[r²SCAN ΔSCF on r²SCAN+rVV10 geometries] (0001) surface of β-Si3N4 with NH2 and NH coverages of 6.0 and 6.0 nm⁻², surface Si atom (bonded to 3 N, and to F of the adsorbate; 1.5 Å below the adsorbate-free surface's top heavy atom) beside reacted MoF6 (split into F5H2MoN (with NH2 from the slab, with no bond to the surface) and F (on Si)), coverage 0.67 per nm² (remark: its lab check passed, but had no case like this; other products may be lower): Si 2p3/2 XPS binding energy referred to the vacuum level of the surface before adsorption and calibrated to a single measured peak = 105.30 eV, EB(Si 2p3/2) − EB(substrate Si 2p3/2) = 0.63 eV, Si 2p3/2 initial-state shift vs. the substrate line = 0.27 eV, final-state (screening) contribution to the Si 2p3/2 binding energy shift from the substrate line = 0.36 eV
[r²SCAN ΔSCF on r²SCAN+rVV10 geometries] Si(100)-(2×1), with one H on each dimer atom, surface Si atom (bonded to 3 Si, and to In of the adsorbate; 1.2 Å below the adsorbate-free surface's top heavy atom; one of 2 alike) beside reacted InMe3 (split into CH3In (on Si) and 2 × CH3 (on Si)), coverage 0.85 per nm² (remark: its lab check passed, but had no case like this; other products may be lower): Si 2p3/2 XPS binding energy referred to the vacuum level of the surface before adsorption and calibrated to a single measured peak = 103.65 eV, EB(Si 2p3/2) − EB(substrate Si 2p3/2) = -0.20 eV, Si 2p3/2 initial-state shift vs. the substrate line = -0.19 eV, final-state (screening) contribution to the Si 2p3/2 binding energy shift from the substrate line = -0.01 eV
[PBEsol ΔSCF on r²SCAN+rVV10 geometries] SiO2 (amorphous, dried, strained and exposed Si, free OH: 1.4/nm²), surface Si atom (bonded to 4 O, and to C of the adsorbate; 1.0 Å below the adsorbate-free surface's top heavy atom) beside intact adsorbed AlMe3, coverage 0.69 per nm² (remark: its lab check passed, but had no case like this; one small patch, and a learned potential made the glass; the surface is metastable, as it has a lower form; partly dissociated, with a bond stretched by over 18%; at best metastable, as a reacted form is lower): Si 2p3/2 XPS binding energy referred to the vacuum level of the surface before adsorption and calibrated to a single measured peak = 108.69 eV, EB(Si 2p3/2) − EB(substrate Si 2p3/2) = 0.12 eV
[RPBE ΔSCF on r²SCAN+rVV10 geometries] bare (001) surface of C54-TiSi2, Si atom (in C3H9Si; bonded to 3 C, and to Si of the surface) of reacted SiMe3Cl (split into C3H9Si (on Si and Ti) and Cl (on Ti)), coverage 0.64 per nm² (remark: its lab check passed, but had no case like this; the thin slab distorts; the surface is metastable, as it has a lower form; other products may be lower): Si 2p3/2 XPS peak position on a Fermi-referenced binding-energy scale calibrated with one measured line = 100.07 eV, EB(Si 2p3/2) − EB(substrate Si 2p3/2) = 1.00 eV